DFT results

DFT-r2SCAN run on Y2RuCo [P4/mmm], Mn substituting for Co, 1 in 8 (remark: doubtful: the cells may be in different spin or electronic states, so their differences needn't come from the stated change) finished: substitution energy E_sub = -1.61 eV
DFT-PBEsol run on MgAgCl3(10-10) [P-31m, no. 162], 11.4 Å thick layer finished: ionization energy = 7.03 eV
DFT-PBEsol run on MnRe5Cd2Ge4 [Cmmm, no. 65] (remark: not the ground state) finished: computed bandgap = 0.00 eV
SevenNet-0 (machine-learned potential) run on Mn2Ni12InGa [I4/mmm] finished: average volume per atom = 11.6 Å^3/atom